Calculated properties

Within DFT-r2SCAN, Ca3Sn4 (space group Immm) is found to have a mean Bader charge (Ca) of 1.38 e and a mean Bader charge (Sn) of -1.03 e.
bismuth vanadate (space group Pnna) was studied in DFT-r2SCAN (remark: elastically unstable), where its elastic constant (C44) equals 51.9 GPa, its elastic constant (C55) equals -8.9 GPa and its elastic constant (C66) equals 27.8 GPa.
As<sub>2</sub>Ni<sub>7</sub>Ta (space group I4/mmm) was studied in DFT-r2SCAN, where its volume equals 13 Å³ per atom.
AgCuTi<sub>4</sub> (space group P4/mmm) was studied in DFT-r2SCAN, where its bulk modulus equals 127 GPa.
Within DFT-r2SCAN, BaMgAu2Zn (space group I-4m2) is found to have a bulk modulus of 54 GPa.
Rb4AsCl (space group I41/amd) was studied in r2SCAN+rVV10, where its energy above hull equals 39 meV/atom, its cohesive energy equals 2.28 eV/atom and its density equals 2.92 g/cm³.
TiCo4Ir (space group F-43m) was studied in DFT-r2SCAN (remark: metallic, and in good metals electrons carry most of the heat), where its bulk over shear modulus equals 2.37, its longitudinal sound speed equals 5.72 km/s, its transverse sound speed equals 2.97 km/s, its mean sound speed equals 3.33 km/s, its Debye temperature equals 432 K and its minimum lattice thermal conductivity equals 1.2 W/(m K).
Al<sub>3</sub>Ni<sub>2</sub>Pd (space group P4/mmm) was studied in DFT-r2SCAN, where its interband ε2 (0.5 eV) equals 24, its interband ε2 (0.75 eV) equals 9.2, its interband ε2 (1 eV) equals 3.1, its interband ε2 (1.25 eV) equals 2.4, its interband ε2 (1.5 eV) equals 3.1 and its interband ε2 (2 eV) equals 4.3.
Pd<sub>2</sub>Sn<sub>3</sub>Sr<sub>2</sub> (space group C2/m) was studied in DFT-r2SCAN, where its interband ε2 (3 eV) equals 8.9 and its interband ε2 (5 eV) equals 6.5.
Ba2PdP2 (space group C2/m) was studied in r2SCAN+rVV10, where its interband ε2 (0.5 eV) equals 18, its interband ε2 (0.75 eV) equals 11, its interband ε2 (1 eV) equals 14, its interband ε2 (1.25 eV) equals 7.0, its interband ε2 (1.5 eV) equals 7.7 and its interband ε2 (2 eV) equals 8.0.
Within DFT-r2SCAN, AuCTi<sub>3</sub> (space group Pm-3m) is found to have a field gradient Vzz (Ti) of -11.9 ×10²¹ V/m², a field gradient's asymmetry (Ti) of 0.00, a quadrupole coupling size (Ti) of 71.2 MHz, a highest NQR line (Ti) of 15.3 MHz, a field gradient Vzz (Au) of 0.00 ×10²¹ V/m² and a field gradient Vzz (C) of 0.00 ×10²¹ V/m².
Ba<sub>2</sub>S<sub>5</sub>Sn (space group P2<sub>1</sub>/c) was studied in r2SCAN+rVV10, where its gap slope with pressure equals -29.0 meV/GPa, its calculated gap slope with log volume equals 1.04 eV, its calculated least direct gap slope with log volume equals 0.83 eV and its hydrostatic bulk modulus equals 35.9 GPa.
Within DFT-r2SCAN, AgCo<sub>4</sub>Nb (space group F-43m) is found to have a magnetic moment of 1.0 μB per atom.
Within DFT-r2SCAN, B<sub>2</sub>Ba<sub>2</sub>HgS<sub>6</sub> (space group C2/m) is found to have an electron effective mass of 0.55 electron masses.
Within DFT-r2SCAN, Nb<sub>2</sub>PdTe<sub>4</sub> (space group C2/m) is found to have a states at Fermi level with spin-orbit coupling of 0.58 per eV per atom.
Within DFT-r2SCAN, neptunium-237 Mössbauer spectra of Cl<sub>6</sub>NpPbRb (space group P-31c) is found to have an isomer shift against NpAl2 (Np) of 30 mm/s.